La2AuZnSi2 (space group P-6m2), (11-20) surface, 10.6 Å film by hybrid DFT (HSE06) → D(E) averaged from about 0.2 eV below to about 0.2 eV above E_F 0.478 states/eV per atom
La3Ni2N3P2 (space group I4/mmm) by r2SCAN+rVV10 → D(E) averaged from about 0.2 eV below to about 0.2 eV above E_F 0.316 states/eV per atom